Computed values

- intermetallic Mg6AgZn (#139): PBEsol lowest optical phonon at the zone centre (negative if imaginary) 59.09 cm⁻¹, resistivity from phonons at 300 K (in the basal plane) 6.428 μΩ cm, resistivity from phonons at 300 K (along c) 6.753 μΩ cm, electron-phonon coupling constant λ 0.358, electrons' mean free path at 300 K 15.11 nm
- L12-ordered CrPt3: optB88-vdW lowest optical phonon at the zone centre (negative if imaginary) 112.8 cm⁻¹
- GeBiTe3 (R-3), +4.5% uniaxial strain along [1-100], other dimensions held: r²SCAN+D3(BJ) lowest optical phonon at the zone centre (negative if imaginary) 30.42 cm⁻¹
- intermetallic CaMgAu2 (#123): HISS lowest optical phonon at the zone centre (negative if imaginary) 59.14 cm⁻¹